Calculated properties

r2SCAN predicts that an O vacancy holding one H in amorphous InGaZnO4 of low density (4.75 g/cm³) (charge -1, with H bonded to In at 1.85 Å, In at 2.04 Å, and 2.77 Å from the nearest O) (remark: a learned potential made the glass; this method's wavenumbers just missed their lab check) has a highest harmonic wavenumber of H of 1401 cm-1 and a Bader charge of H of -0.45 e.

r2SCAN predicts that the V_O+H complex in a-InZnO with In:Zn = 1:5 (charge state -1, H–Zn bond lengths 1.76, 1.78 and 1.88 Å, nearest H–O distance 2.70 Å) (remark: a learned potential made the glass; this method's wavenumbers just missed their lab check) has a highest harmonic wavenumber of H of 1334 cm-1 and a Bader charge of H of -0.48 e.